| compound | symmetry | system | theory | remark | result |
|---|---|---|---|---|---|
| Hf₀.₅Zr₀.₅O₂ in the monoclinic P21/c phase with cation-site fractions of 12.5% La and 6.25% Ge and a compensating O-site vacancy fraction of 3.12% | - | σ = 0, single SQS configuration, Hf₁₃Zr₁₃La₄Ge₂O₆₂ | HSE06 | not checked against measurements | mean optical permittivity 4.33 |
| CaIrSi₃ | I4mm | r2SCAN-relaxed structure | r2SCAN | - | ballistic conductance per area (across the (001) plane) 0.517 ×10¹⁵ S/m²; ballistic conductance per area (across the (100) plane) 0.439 ×10¹⁵ S/m²; ballistic conductance per area (across the (110) plane) 0.451 ×10¹⁵ S/m²; ballistic conductance per area (across the (101) plane) 0.468 ×10¹⁵ S/m²; ballistic conductance per area (across the (111) plane) 0.457 ×10¹⁵ S/m² |
| gas-phase dissociative ionization e⁻ + ZrCl(OEt) → Zr(OEt) + Cl⁺ + 2 e⁻ | - | - | ωB97M-V//ωB97X-D3(BJ) | not checked against measurements; a ground state's spin is unsure | thermochemical threshold energy at 0 K 18.07 eV |
| beta-Si3N4 | P63/m | Fe on Si's site, charge -1, 5 unpaired electrons, no free-carrier scattering, averaged over directions | PBEsol (partly with r2SCAN force constants) + T-matrix and Boltzmann transport | the same calculation in r2SCAN missed its lab check on dopants that give free carriers; the defect's scattering is probably a little low; leaves out scattering by the defect's spin or reorientation; this method makes the pure crystal's conductivity far too high; a defect's relative effect may be much too large | threshold defect concentration (lowering the lattice thermal conductivity at 300 K by 10%) 5.7e+18 cm⁻³; threshold defect concentration (lowering the lattice thermal conductivity at 300 K by 50%) 8.9e+19 cm⁻³ |
| single N atom on pristine freestanding graphene | - | - | RPBE-D3(0) on r2SCAN+rVV10 geometries | r2SCAN+rVV10 missed the one such barrier measured; bonds of the sheet break open; the atom probably desorbs more easily than it passes; partly strain, at r2SCAN+rVV10's lattice constant | barrier to pass through the sheet from where it lands 4.21 eV |
| alpha-BeO | - | nitrogen atom occupying an oxygen lattice site (NO), neutral charge state, 1 unpaired electron, defect concentration 1 × 10²⁰ cm⁻³ | r2SCAN + T-matrix and Boltzmann transport | this method missed its lab check; leaves out scattering by the defect's spin or reorientation | lattice thermal conductivity at 300 K (perpendicular to c) 210 W/(m K); lattice thermal conductivity at 300 K (along c) 198 W/(m K) |
| bare amorphous HfO₂ surface | - | reaction Hf* + TiCl4(g) → [1 Ti in Hf's place]* + HfCl4(g) at a top Hf atom (originally bonded to 5 O), 1.19 nm² supercell | r2SCAN+rVV10 | not checked against measurements; one patch of a glass that a learned potential made | reaction energy of the conversion 0.42 eV |
| Si₄₀O₄₀N₁₈C₁₀H₁₄ model of amorphous SiOCN with 11 at.% hydrogen | - | one HF molecule, at the minimum-energy site of one simulation cell, centre 1.89 Å from the closest atom of the guest-free glass, closest contact H···O = 1.56 Å | rev-vdW-DF2 on r2SCAN+rVV10 geometries | not checked against measurements; the glass is a bond-switching model; for the intact gas, which may also react with the glass | solution energy (from the free gas, negative if bound) -0.69 eV |
| methylated amorphous SiO2 (a model of SiOCH), with 2.8 Si-CH3 and 1.4 OH per nm² | - | reaction O-H* + TiBr4 → O-TiBr3* + HBr, 1.45 nm² cell, gas at 10 Pa | transition-state theory on optB88-vdW//r2SCAN+rVV10 | r2SCAN+rVV10 missed its lab check on sticking probabilities; one patch of a glass that a learned potential made; the slab may have a lower form | Arrhenius activation energy of the reaction from the adsorbed state (250 °C) 0.34 eV; log10 of the rate constant of the reaction from the adsorbed state in s⁻¹ (250 °C) 9.6; log10 of the reverse rate constant in s⁻¹ (250 °C) 6.5; log10 of the reaction probability per collision (250 °C) -2.7 |
| the gas-phase dissociative ionization e⁻ + GaF3(thf) → GaF3⁺ + THF + 2 e⁻ | - | thf: tetrahydrofuran | PBE0-D3(BJ)//ωB97X-D3(BJ) | not checked against measurements | thermochemical threshold energy at 0 K 15.02 eV |
| one fluorine atom introduced into the amorphous TiSi structure | - | in one cell, at the highest saddle of the easiest endless path, with nearby atoms Ti 1.97, Si 2.22, Ti 2.33 Å away, without zero-point energy | PBEsol on rescaled r2SCAN geometries | not checked against measurements; a saddle's energy may be too low, if the glass itself settled; for H in metallic glasses such barriers are mostly above the measured ones; a learned potential made the glass | activation energy of permeation (per atom, from F2 gas) -1.36 eV; activation energy of diffusion 1.64 eV |
| free-standing (112) slab of tetragonal (P42/nmc) ZrO₂ with 8 cation layers | - | indices based on a 3.6 × 3.6 × 5.2 Å unit cell, -1.5% in-plane biaxial strain, no adsorbates | r2SCAN+rVV10 | not checked against measurements; the k-mesh can miss a band edge | electron affinity (from the bulk band edge, mean of both faces) 2.51 eV |
| the reaction SiFN(CH3)2* → N(CH3)2* + SiF* on Si-terminated Mo3Si(110) | - | - | rev-vdW-DF2 | not checked against measurements | reaction energy (each species adsorbed separately) 0.38 eV |
| amorphous InGaZnO₄ quenched at 3 K/ps | - | O atom (bonded to 1 In and 1 Ga; to 1 In, 1 Ga and 1 Zn without the defect; 2.99 Å from the defect) at an O vacancy holding two H (charge 0; as two H on metals; the missing O was bonded to 2 In and 1 Zn; nearest metals In at 2.0 Å, In at 2.1 Å, Zn at 2.2 Å, Ga at 2.9 Å and Zn at 3.3 Å) | r2SCAN | not checked against measurements; a learned potential made the glass; with the core hole its sign may differ | initial-state O 1s binding-energy shift (relative to its element's mean in the defect-free film) -0.29 eV; initial-state O 1s binding-energy shift (relative to the same atom without the defect) -0.19 eV |
| single gas-phase pair of neutral Cd and In atoms | - | lowest electronic state found, relative to the separated-atom limit | scalar-relativistic ωB97M-V | not checked against measurements | interaction energy (0.8 Å apart) 660.6 eV; interaction energy (0.9 Å apart) 417.2 eV; interaction energy (1 Å apart) 271.3 eV; interaction energy (1.1 Å apart) 179.4 eV; interaction energy (1.2 Å apart) 117.6 eV; interaction energy (1.3 Å apart) 76.46 eV |
| tungstenite (WS₂) | P6₃/mmc | arsenic at an interstitial site (Asᵢ) | HSE06 | a lower state may be missing; this method missed its lab check | lowest stable charge -1 e |
| single W atom adsorbed on the Cl-passivated Si(100)-2×1 surface with one Cl per dimer atom | - | - | r2SCAN+rVV10 | this method missed its lab check on metal adatoms; the adatom is metastable, as it's lower once it enters or rearranges the surface; it lies within the top layers, so is no ordinary adatom | adsorption energy from the free atom (negative if bound) -3.805 eV |
| gaseous TeO2F | - | name: fluorodioxotellurium | PBE0-D3(BJ)//ωB97X-D3(BJ) | this method's mean absolute error is over its lab check's limit | adiabatic electron affinity 4.21 eV |
| amorphous In-Ga-Zn-O (In:Ga:Zn = 1:3:2) | - | O atom (bonded to 2 Ga and 1 Zn; 2.62 Å from the defect) at an O vacancy (charge 0; the missing O was bonded to 1 In, 1 Ga and 2 Zn; nearest metals Ga at 1.4 Å, Zn at 1.4 Å, In at 2.5 Å, Zn at 2.7 Å and Zn at 3.4 Å) | LAK on r2SCAN geometries | such values missed their lab check; a learned potential made the glass | quadrupole coupling C_Q of ¹⁷O 4.12 MHz |
| the reaction CH3CH* + O* → CH2CH* + OH* on Mo(321) | - | - | rev-vdW-DF2 | - | C-H distance in the transition state (breaking bond) 1.42 Å; H-O distance in the transition state (forming bond) 1.23 Å; magnitude of the transition state's imaginary frequency (rigid slab) 1511 cm-1; net Bader charge on the adsorbate in the transition state -1.57 e; zero-point correction to the forward barrier -0.12 eV |
| 3C-SiC | F-43m | Cr migration by the interstitial mechanism, path: the lowest for long-range travel, charge +1 | HSE06 | not checked against measurements | migration barrier 2.90 eV; migration volume (positive if pressure raises the barrier) 3.7 Å³; slope of the migration barrier with tensile biaxial strain in the (001) plane -71 meV/%; slope of the migration barrier with tensile strain under uniaxial stress along [110] (minimum over orientations) -96 meV/%; slope of the migration barrier with tensile strain under uniaxial stress along [110] (maximum over orientations) 21 meV/% |
| gaseous Mn(EtCp)2 | - | name: bis(ethylcyclopentadienyl)manganese | ωB97X-D3(BJ) | a ground state's spin is unsure | zero-point energy 7.748 eV |
| gaseous Mo(CO)(PH3) | - | name: carbonyl(phosphine)molybdenum | binary-encounter-Bethe (BEB) theory on Hartree-Fock orbitals with an ωB97M-V threshold | not checked against measurements; Hartree-Fock's electronic state may differ from DFT's; a ground state's spin is unsure | total electron-impact ionization cross section at 50 eV 13.9 Å²; total electron-impact ionization cross section at 70 eV 14.3 Å²; total electron-impact ionization cross section at 100 eV 13.7 Å²; total electron-impact ionization cross section at 200 eV 10.8 Å²; total electron-impact ionization cross section at 500 eV 6.28 Å²; total electron-impact ionization cross section at 1000 eV 3.80 Å² |
| addition reaction RuO₄ + HCHO → RuO₂(HCOO)(OH) in the gas phase | - | - | transition-state theory with Eckart tunneling on PBE0-D3(BJ)//ωB97X-D3(BJ) | not checked against measurements; spin-contaminated; part of the path wasn't followed, so the barrier may be higher; may be far slower at low pressure | log10 of the rate constant in cm³ molecule⁻¹ s⁻¹ (100 °C, high-pressure limit) -16.6; log10 of the rate constant in cm³ molecule⁻¹ s⁻¹ (200 °C, high-pressure limit) -15.7; log10 of the rate constant in cm³ molecule⁻¹ s⁻¹ (300 °C, high-pressure limit) -15.1; log10 of the rate constant in cm³ molecule⁻¹ s⁻¹ (400 °C, high-pressure limit) -14.7 |